a shorted capacitor of polar (Pca21) Hf0.5Zr0.5O2 (001) between W(110) electrodes, 8 cation planes thick, ordered alloy, bcc W strained to fit the film, abrupt single-domain model, polarization counted from cubic fluorite, with 1/2 O added and 1/2 H added for each outermost cation at its top interface, polarized toward the top interface by LDA on r²SCAN+rVV10 geometries (remark: not checked against measurements) → electric field across the film thickness (negative when opposing the polarisation) 1.0 MV/cm
orthorhombic (Pca2_1) Hf0.5Zr0.5O2(001) ferroelectric capacitor with Mo(110) electrodes at zero bias, 8 cation planes thick, ordered alloy, bcc Mo strained to fit the film, single domain, polarization counted from cubic fluorite, with Ge in place of all the outermost cations at its top interface, polarized away from the top interface by r²SCAN+rVV10 (remark: not checked against measurements; an interface reacted; the film became distorted at an interface) → electric field across the film thickness (negative when opposing the polarisation) -7.1 MV/cm
a shorted capacitor of polar (Pca21) Hf0.5Zr0.5O2 (111) between Pt(111) electrodes, 6 cation planes thick, ordered alloy, fcc Pt strained to fit the film, abrupt single-domain model, polarization counted from cubic fluorite, with 1 O added for each outermost cation at its top interface, polarized toward the top interface by TASK on r²SCAN+rVV10 geometries (remark: not checked against measurements; an electrode reconstructed) → electric field across the film thickness (negative when opposing the polarisation) 5.8 MV/cm
short-circuited Al(001)/BaTiO3(001)/Al(001) capacitor with a tetragonal P4mm film, 16 cation planes thick, ending in TiO2 below and BaO above, fcc Al strained to fit the film, started as one domain, polarized away from the top interface by TASK on r²SCAN+rVV10 geometries (remark: not checked against measurements; an electrode reconstructed; carriers spilled into the film in r2SCAN+rVV10, so barriers and fields reflect a pinned band edge, not the interface) → electric field across the film thickness (negative when opposing the polarisation) 0.9 MV/cm
short-circuited Pd(001)/PbZr0.5Ti0.5O3(001)/Pd(001) capacitor with a tetragonal P4mm film, 17 cation planes thick, terminated by PbO, ordered solid solution, fcc palladium strained to fit the film, single domain by PBEsol on r²SCAN+rVV10 geometries (remark: not checked against measurements; an interface reacted) → electric field across the film thickness (negative when opposing the polarisation) 0.6 MV/cm
orthorhombic (Pca2_1) HfO2(001) ferroelectric capacitor with Cu(111) electrodes at zero bias, thickness 8 cation planes, fcc-Cu strained in plane to the ferroelectric, atomically sharp interfaces, monodomain, polarization with respect to the cubic fluorite phase by r²SCAN+rVV10 (remark: not checked against measurements; the electrode is strained by up to 5.3%) → electric field across the film thickness (negative when opposing the polarisation) 3.4 MV/cm
Pca2_1 Hf0.5Zr0.5O2(001) ferroelectric capacitor with Si-terminated WSi2(001) electrodes under short-circuit boundary conditions, 8 cation planes thick, ordered alloy, tetragonal WSi2 strained to fit the film, abrupt single-domain model, polarization counted from cubic fluorite by TASK on r²SCAN+rVV10 geometries (remark: not checked against measurements) → electric field across the film thickness (negative when opposing the polarisation) 5.8 MV/cm
Ir(111)/Pca2_1-Hf0.5Zr0.5O2(111)/Ir(111) junction in short circuit, 6 cation planes thick, ordered alloy, fcc Ir strained to fit the film, abrupt single-domain model, polarization counted from cubic fluorite, with 1/2 F added for each outermost cation at its top interface, polarized away from the top interface by TASK on r²SCAN+rVV10 geometries (remark: not checked against measurements) → electric field across the film thickness (negative when opposing the polarisation) -0.3 MV/cm